formula, case, functional, remark, Ge 3d5/2 CLS relative to Ge coordinated to 4 Cl in an isolated GeCl₄ molecule [eV], "Ge 3d5/2 BE shift due to final-state effects, referenced to Ge with 4 bonded Cl neighbors in GeCl₄ vapor [eV]"
"bare Ge(100), with buckled dimers (p(2×2))", "Ge atom (in Cl2Ge; bonded to 2 Cl, and to Ge of the surface) of reacted GeCl4 (split into Cl2Ge (on Ge) and 2 × Cl (on Ge)), coverage 0.78 per nm²", r2SCAN ΔSCF on r2SCAN+rVV10 geometries, "not checked against measurements; a 3p hole stands in for the 3d one; other products may be lower; less sure, as electrons probably drifted into a level that the hole pulls down", -4.15, -2.31